r2SCAN meta-GGA run on Fe6PtPd [P4/mmm] finished: D(E) averaged from about 0.4 eV below to about 0.4 eV above EF = 0.875 states/eV per atom, spin polarization near EF = -72.52 %, maximum local spin moment = 3.047 Bohr magnetons
DFT (PBE) run on zinc-blende AlP [F-43m], (110) surface, 13.5 Å film finished: valence band maximum below the vacuum level = 5.7 eV
EAM (force field) run on L12 Pd3Pt finished: mean atomic volume = 15 Å^3/atom
PET-OMAD-S+D3(BJ) (machine-learned potential) run on Y2Sc4InGaN8 [Pm, monoclinic] finished: polycrystalline shear wave velocity = 4.456 km/s, θD^el = 651.0 K
DFT-LDA run on SnGeN2 [Ima2], (010) surface, 7.8 Å film finished: conduction band minimum below the vacuum level = 3.8 eV
r²SCAN+D4 run on Sb2Se2Te [R-3m, rhombohedral], isolated sheet, 2-layer-thick film finished: cleavage energy Ecl = 0.3 J/m2
DFT (PBEsol) run on In2GaP3 [I-4m2, tetragonal], neutral Ga antisite on the P site (next to 2 Ga and 2 In), biaxially strained by -1% in the (001) plane (ordered-cell indices), supercell of 30 atoms finished: mean outward displacement of first-shell atoms from the defect site = 0.044 Å, largest displacement magnitude among host-lattice atoms = 0.225 Å
PET-OMAD-S (machine-learned potential) run on MnP-type palladium monosilicide [Pnma, orthorhombic], (100)-oriented surface, 5.6 Å thick layer finished: surface energy γ = 1.7 J/m2
r2SCAN meta-GGA run on NaCrF4 [P2/m, monoclinic] finished: maximum local spin moment = 2.355 Bohr magnetons
DFT (PBEsol) run on HfSnO4 [Pmma, orthorhombic] finished: directionally averaged hole effective mass (harmonic mean) = 4.114 m₀
PET-OMat-S (machine-learned potential) run on Ag2Cd [P6_3/mmc, hexagonal] finished: E_form = 0.0 eV atom⁻¹
r2SCAN meta-GGA run on alpha-strontium disilicide, (001)-oriented surface, 6.5 Å thick layer finished: ⟨dNN⟩ = 2.625 Å, slab thickness between the outermost nuclei = 5.191 Å, minimum nearest-neighbour distance = 2.335 Å